crystal, symmetry, case, method, result
hexagonal Au2Ta4N3, P6_3/mmc, -, PBEsol, formation energy -0.90 eV per atom
nickeline (NiAs), P63/mmc, "(10-11) surface, no spin", r2SCAN, work function 4.92 eV